Simulation summary

Q: What does DFT-PBEsol give for Sr4Pd4Au4As4Bi3Sb [I4mm]?
A: The density of states within about 0.4 eV of the Fermi level is 0.413 states/eV per atom and the energy of mixing from SrPdAuAsSb and SrPdAuAsBi in the P4/nmm structure is -2.484 meV/atom.

Task: estimate the HISS result for a neutral vacant strontium site (VSr) (site 1 of 2) in Sr2LaInTe4 [P2/m] (32-atom simulation cell) (remark: doubtful: the moment doesn't fit the electron count, so bands are partly filled on this k-mesh).
Answer: theoretical widest gap near the Fermi level 0.254 eV, theoretical gap between filled and empty levels 0.000 eV, net spin moment of the cell 1 μB and largest spin moment on one atom 0.144 μB

Q: What does DFT-PBEsol give for YInGa2Al2N6 [C2]?
A: The density is 5.277 g/cm³, the mean distance to the nearest neighbour is 1.976 Å, the lattice constant a is 4.621 Å, the lattice constant b is 14.18 Å, the lattice constant c is 4.621 Å and the β of the conventional cell is 90.01 °.

Task: estimate the hybrid DFT (HSE06) result for Cd3HgS3Se [Cm].
Answer: theoretical smallest direct gap 1.411 eV

Task: estimate the DFT-PBEsol result for the (101) surface of MnAl [I41/amd] (13.2 Å film).
Answer: work function 3.99 eV

Q: What does vdW-DF2 give for K2CdGeO4 [I-4]?
A: The mean electron effective mass is 0.39 m_e.

Task: estimate the hybrid DFT (HSE06) result for a chlorine substitutional on boron (ClB) in AlB2-type YB2 (1 out of 16).
Answer: density of states within about 0.4 eV of the Fermi level 0.220 states/eV per atom

Q: What does DFT (r2SCAN) give for ZnGa3Al12 [P4/mmm]?
A: The density of states within about 0.4 eV of the Fermi level is 0.379 states/eV per atom.

Task: estimate the HSE06+D3(BJ) result for a sheet of In2Sb4Se4Te5 [Cm] (number of layers: 2).
Answer: electron affinity 4.79 eV

Q: What does r²SCAN+SOC give for the (110) surface of ZrPtZnIn [F-43m] (6.9 Å film)?
A: The work function is 4.34 eV.

Task: estimate the DFT (r2SCAN) result for a chlorine substitutional on tellurium (ClTe) in wurtzite MgTe (1 out of 18) (remark: doubtful: the moment doesn't fit the electron count, so bands are partly filled on this k-mesh).
Answer: net spin moment of the cell 0.742 μB and largest spin moment on one atom 0.022 μB

Task: estimate the DFT-PBEsol result for a lead substitutional on aluminum (PbAl) (5-fold site) in LaPdAgAl2 [Cmme] (1 out of 12).
Answer: substitution energy 0.71 eV

Q: What does WC give for the (101) surface of Nb8Ru [I4/mmm] (slab thickness = 6.1 Å)?
A: The density of states within about 0.2 eV of the Fermi level is 1.171 states/eV per atom.

Q: What does DFT-PBEsol give for Nb2NiS4 [P-1]?
A: The density of states within about 0.4 eV of the Fermi level is 0.654 states/eV per atom.

Task: estimate the DFT (LDA) result for the (001) surface of CaAgGe2 [Pnma] (slab thickness = 11.1 Å) (remark: doubtful: it includes the strain energy of another functional's geometry).
Answer: surface energy 0.64 J/m2

Q: What does DFT-PBEsol give for the (001) surface of SbVO4 [P21/c] (7.7 Å film) (remark: not the ground state)?
A: The net magnetic moment is 0.11 μB/atom.

Q: What does SCAN+rVV10 give for Hf2SeTe3 [P-3m1]?
A: The theoretical gap between filled and empty levels is 0.000 eV.

Q: What does PBEsol+D3 give for a sheet of CdCl2-type MgCl2 (number of layers: 4)?
A: The cleavage energy is 0.21 J/m2.

Task: estimate the hybrid DFT (HSE06) result for Ti4Mn4Co4Sn3Ge [P-43m].
Answer: formation energy 0.08 eV/atom

Q: What does DFT (r2SCAN) give for Nb4SiBi2 [I4/mcm]?
A: The lattice constant a is 10.65 Å, the lattice constant c is 4.934 Å, the density is 9.704 g/cm³, the mean distance to the nearest neighbour is 2.685 Å and the shortest distance between two atoms is 2.467 Å.

Task: estimate the DFT-PBEsol result for an arsenic substitutional on oxygen (AsO) in α-Ga2O3 (1 out of 24).
Answer: net spin moment of the cell 1 μB and largest spin moment on one atom 0.283 μB

Task: estimate the RS-DDH result for a neutral zirconium-on-germanium antisite (ZrGe) in ZrGe2Si3N8 [Imm2] (28-atom simulation cell).
Answer: theoretical widest gap near the Fermi level 3.117 eV and theoretical gap between filled and empty levels 3.117 eV

Q: What does hybrid DFT (HSE06) give for a cadmium substitutional on gallium (CdGa) (site 7 of 7) in Ti5Ga11 [P4mm] (9.09% Cd doping)?
A: The density of states within about 0.4 eV of the Fermi level is 0.307 states/eV per atom.

Q: What does rVV10 give for a neutral vacant sulfur site (VS) (site 3 of 4) in TaTi2SnS8 [C2/m] (24 atoms per supercell, pure elements as reference)?
A: The formation energy is 1.51 eV.